Computed values

crystal; symmetry; method; σ_abs/V for a small spherical nanoparticle in water at λ = 400–700 nm [μm²/μm³]; σ_abs/V for a small spherical nanoparticle in water at λ = 700–1350 nm [μm²/μm³]
Te; No. 166; r2SCAN+rVV10; 1.5; 0.24
HoIrSi3; No. 107; r2SCAN; 11; 4.7